Within r²SCAN, N at the Mo/SiO2 coincidence phase boundary, (110) plane of Mo against the O-terminated (0001) plane of α-quartz SiO2 (most stable solute position, Γ = 1/1.19 atoms/nm², 17:6 interface supercell, twisted by 4.7°, SiO2 lattice strained -0.9% and -4.3%) (remark: an idealized interface, with no sites tried inside the SiO2; the partner has distorted) is found to have a d_min(N-Mo) at the N solute of 1.94 Å, a d_min(N-O) at the N solute of 2.53 Å, a net Bader charge of the N solute of -1.44 e and a Voronoi volume of the N solute of 10.5 Å³. aniline adsorbed on bare Si(100), with buckled dimers (p(2×2)) (adsorbed without dissociation, 0.85/nm²) was studied in r²SCAN+rVV10, where its shortest adsorbate–surface N–Si distance equals 2.08 Å, its shortest adsorbate–surface C–Si distance equals 1.95 Å, its largest C-C bond length change upon adsorption equals 0.113 Å, its largest change in carbon-nitrogen bond length on adsorption equals 0.076 Å and its largest change in nitrogen-hydrogen bond length on adsorption equals 0.012 Å.